Computed values

Compound	Space group	Functional	Result
cubic Fr2NpI6	No. 225	r²SCAN+U	francium electric field gradient (V_zz) -0.005 ×10²¹ V/m²; EFG asymmetry (Fr) 0.00; iodine electric field gradient (V_zz) 13.5 ×10²¹ V/m²; EFG asymmetry (I) 0.00; magnitude of e²qQ/h at the I site 224 MHz; position of the highest-frequency peak in the iodine NQR spectrum 67.2 MHz
orthorhombic C14H18Br4GeN2	No. 64	r²SCAN+rVV10	nitrogen electric field gradient (V_zz) -2.61 ×10²¹ V/m²; EFG asymmetry (N) 0.55; magnitude of e²qQ/h at the N site 1.29 MHz; position of the highest-frequency peak in the nitrogen NQR spectrum 1.14 MHz; germanium electric field gradient (V_zz) 1.15 ×10²¹ V/m²; EFG asymmetry (Ge) 0.63
tetragonal TaNbPdPt	No. 99	r²SCAN	tantalum electric field gradient (V_zz) 5.09 ×10²¹ V/m²; EFG asymmetry (Ta) 0.00; magnitude of e²qQ/h at the Ta site 390 MHz; position of the highest-frequency peak in the tantalum NQR spectrum 83.5 MHz; niobium electric field gradient (V_zz) 1.37 ×10²¹ V/m²; EFG asymmetry (Nb) 0.00
orthorhombic Zr3RuO	No. 63	r²SCAN	ruthenium electric field gradient (V_zz) 11.6 ×10²¹ V/m²; EFG asymmetry (Ru) 0.82; magnitude of e²qQ/h at the Ru site 129 MHz; position of the highest-frequency peak in the ruthenium NQR spectrum 35.2 MHz; oxygen electric field gradient (V_zz) -1.16 ×10²¹ V/m²; EFG asymmetry (O) 0.07
monoclinic CoFe2Br8	No. 12	r²SCAN+U+rVV10	cobalt electric field gradient (V_zz) -7.91 ×10²¹ V/m²; EFG asymmetry (Co) 0.84; magnitude of e²qQ/h at the Co site 80.3 MHz; position of the highest-frequency peak in the cobalt NQR spectrum 15.9 MHz; iron electric field gradient (V_zz) -4.03 ×10²¹ V/m²; EFG asymmetry (Fe) 0.72
triclinic Ba2Cu2RhF12	No. 2	r²SCAN+U	barium electric field gradient (V_zz) -2.56 ×10²¹ V/m²; EFG asymmetry (Ba) 0.65; magnitude of e²qQ/h at the Ba site 14.6 MHz; position of the highest-frequency peak in the barium NQR spectrum 7.79 MHz; copper electric field gradient (V_zz) -18.6 ×10²¹ V/m²; EFG asymmetry (Cu) 0.92
tetragonal yttrium digermanate	-	r²SCAN	yttrium electric field gradient (V_zz) 6.75 ×10²¹ V/m²; EFG asymmetry (Y) 0.91; germanium electric field gradient (V_zz) -8.22 ×10²¹ V/m²; EFG asymmetry (Ge) 0.53; magnitude of e²qQ/h at the Ge site 38.9 MHz; position of the highest-frequency peak in the germanium NQR spectrum 6.34 MHz
monoclinic Ni2ZrTe3	No. 11	r²SCAN+rVV10	zirconium electric field gradient (V_zz) 4.92 ×10²¹ V/m²; EFG asymmetry (Zr) 0.72; magnitude of e²qQ/h at the Zr site 20.9 MHz; position of the highest-frequency peak in the zirconium NQR spectrum 5.80 MHz
tetragonal La2FeNi3As4	No. 115	r²SCAN	lanthanum electric field gradient (V_zz) -0.64 ×10²¹ V/m²; EFG asymmetry (La) 0.54; magnitude of e²qQ/h at the La site 3.19 MHz; position of the highest-frequency peak in the lanthanum NQR spectrum 0.663 MHz; iron electric field gradient (V_zz) 1.39 ×10²¹ V/m²; EFG asymmetry (Fe) 0.00
monoclinic K3NaZr2O6	No. 12	r²SCAN	sodium electric field gradient (V_zz) 0.93 ×10²¹ V/m²; EFG asymmetry (Na) 0.24; magnitude of e²qQ/h at the Na site 2.34 MHz; position of the highest-frequency peak in the sodium NQR spectrum 1.18 MHz; zirconium electric field gradient (V_zz) 4.07 ×10²¹ V/m²; EFG asymmetry (Zr) 0.07
rhombohedral lunar caustic	No. 161	r²SCAN	silver electric field gradient (V_zz) 3.23 ×10²¹ V/m²; EFG asymmetry (Ag) 0.00; nitrogen electric field gradient (V_zz) -1.24 ×10²¹ V/m²; EFG asymmetry (N) 0.00; magnitude of e²qQ/h at the N site 0.611 MHz; position of the highest-frequency peak in the nitrogen NQR spectrum 0.459 MHz
tetragonal Ba2Mg4In3Ga	No. 115	r²SCAN	barium electric field gradient (V_zz) 2.94 ×10²¹ V/m²; EFG asymmetry (Ba) 0.20; magnitude of e²qQ/h at the Ba site 16.8 MHz; position of the highest-frequency peak in the barium NQR spectrum 8.43 MHz; gallium electric field gradient (V_zz) -6.11 ×10²¹ V/m²; EFG asymmetry (Ga) 0.00